Calculated properties

## Sr2RhIr3 [R-3m], (0001) slab
DFT-r2SCAN results
surface formation energy: 1.20 J/m2

## K2PtS2 [Immm]
r2SCAN+rVV10 results
theoretical minimum direct band gap: 2.14 eV

## LiAc2TaO6 [R-3]
DFT-r2SCAN results
magnetic moment per atom: 0.00 μ_B/atom

## half-Heusler ThRhSb
r2SCAN+D4 results
V/N: 24.9 Å³ per atom

## HF with O=C(O)C(Cl)Cl, 235 °C, 15000 Pa
B3LYP-D3(BJ) saddle energies with OrbMol vibrations in Eyring rates results
remark: the pressure is the additive's, beside 1,000 Pa of HF
share of the nitride etch rate (ER) from the helper molecule: 0.98
log₁₀(nitride etch rate, nm/min): -1.22
log10 of the nitride selectivity: 4.78

## barite-type strontium fluoroberyllate
DFT-r2SCAN results
density: 3.95 g/cm^3
decomposition energy (negative if stable): 11 meV atom⁻¹
E_coh: 5.43 eV per atom

## HfPdGe [Pnma]
r2SCAN+rVV10 results
V/N: 16.6 Å³ per atom

## TlBi2Cl7 [P-1]
r2SCAN+rVV10 results
formation enthalpy: -1.25 eV per atom

## ScSb2O4Cl [P4/mmm]
DFT-r2SCAN results
formation enthalpy: -2.13 eV per atom

## ThTe [Pm-3m], (110) surface
DFT-PBE results
surface formation energy: 0.85 J/m2

## Zr3Te [I-4], (101) slab
DFT-r2SCAN results
surface formation energy: 1.27 J/m2

## NaY2Ru [Fm-3m], (100) slab, another termination
r2SCAN+rVV10 results
surface formation energy: 1.08 J/m2

## K2Pt7 [R-3m], (0001) surface
DFT-r2SCAN results
electron work function: 2.68 eV

## −0.165%-strained InP with Mg impurities at a density of 1.8×10¹⁴ cm⁻³
effective-mass theory with HSE06 parameters and dopant level, in ionisation statistics results
freezeout temperature: 53.4 K

## IrB3S3 [Cmc2_1]
DFT-r2SCAN results
V/N: 12.2 Å³ per atom

## TlAsS3 [Immm], (110) slab
HSE06, with the vacuum from r2SCAN+rVV10 results
HSE06 E_vac − E_VBM at the most stable surface: 6.48 eV
E_vac − E_C (HSE06): 4.53 eV

## Ru2TiSi [Fm-3m], (100) surface
DFT-r2SCAN results
surface formation energy: 3.09 J/m2

## Sb(PO4)F2 [P4/n]
DFT-r2SCAN results
magnetic moment per atom: 0.00 μ_B/atom

## TbNi3CuSn [R3m]
DFT-r2SCAN results
remark: 4f moments left out; the magnetic order is undecided
largest atomic magnetic moment: 0.12 Bohr magnetons
magnetic polarization J: 0.04 T
spin polarization ratio at the Fermi energy (absolute value): 2 %
energetic preference for ferromagnetism over the lowest-lying alternative ordering: 0.0 meV per magnetic atom

## SiC: 4H-SiC with 2 C, 1 F and 1 N added, in charge state +1, structure 5242e1
PBEsol results
ΔE vs. initial structure: -1.21 eV

## MgCdTe2 [R3m]
DFT-r2SCAN results
density: 4.71 g/cm^3
decomposition energy (negative if stable): 2 meV atom⁻¹
E_coh: 2.64 eV per atom

## ZnIr2Se4 [Fd-3m]
an optimally tuned hybrid (PBE-based) results
short-range HFX fraction α_SR (tuned): 13.2 %
⟨r²⟩ − ⟨r⟩² of the Wannier function used for tuning: 1.42 Å²

## GaN: GaN with 1 C and 3 F added, in charge state −1, structure 7d1802
PBEsol results
ΔE vs. initial structure: -2.59 eV

## LiTlSO4 [P6_3]
r2SCAN+rVV10 results
STH binding energy: 1.19 eV
separation between the STH level and the top of the valence band: 2.89 eV